Calculated properties

| crystal | case | method | remark | result |
|---|---|---|---|---|
| SiMe3(OH) adsorbed on bare cubic TaN(100), distorted | coverage 0.65 per nm², reacted: split into SiC3H9 (on N) and OH (on Ta), 1 Si-O bond opened | vdW-DF2 | the same calculation in r2SCAN+rVV10 missed its lab check; the thin slab distorts; the surface is metastable, as it has a lower form; other products may be lower | reactive adsorption energy from the gas (negative if exothermic) -1.20 eV |
| methylated amorphous SiO2 (a model of SiOCH), with 2.8 Si-CH3 and 1.4 OH per nm², carrying the product of Ru(chd)(CO)3 → Ru(chd)(CO)2* + CO | reaction Ru(chd)(CO)2* + H2 → RuH(CO)2(chd·H)* (and then RuC8H10O2 leaves to the gas), 1.45 nm² surface unit cell | optB88-vdW//r2SCAN+rVV10 | not checked against measurements; one patch of a glass that a learned potential made; the slab may have a lower form | activation barrier (from the adsorbed state) 0.52 eV; transition-state energy (relative to the separated reactants) 0.40 eV; largest barrier from a minimum on the path itself 0.67 eV; reaction energy (from the separated reactants to the adsorbed products) -0.45 eV; reaction energy (from the separated reactants to the separated products) 0.37 eV; desorption energy of the gaseous product 0.82 eV |
| amorphous InGaZnO4 of low density (5.24 g/cm³) | O vacancy holding one H (charge -1; with two electrons trapped on metals) | DFT (r2SCAN) | not checked against measurements; a learned potential made the glass; without the cell's charged background, about 0.2 eV higher per unit of positive charge; with the core hole its sign may differ; some sites may ionize in a larger cell; some sites include a lasting rearrangement of the glass; most sites are probably less stable than at charge +1 | initial-state O 1s binding-energy shift (averaged over the O within 4 Å of the defect, relative to the same atoms without it, mean over 24 sites) -0.06 eV; initial-state O 1s binding-energy shift (averaged over the O within 4 Å of the defect, relative to the same atoms without it, lowest of 24 sites) -0.22 eV; initial-state O 1s binding-energy shift (averaged over the O within 4 Å of the defect, relative to the same atoms without it, highest of 24 sites) 0.24 eV |
| otherwise clean Si(001)-2×1 | reaction SH* → S* + H* (decomposition of an adsorbed fragment; the group's H moves to a surface Si atom that is two bonds from its site, and its S atom bonds to a surface Si atom that is two bonds from its site) at the two atoms of one dimer (Si-SH and Si-H), 2.36 nm² cell | r2SCAN+rVV10 | its electronic state is in doubt | length of the new H-Si bond in the product 1.49 Å; length of the new S-Si bond in the product 2.25 Å |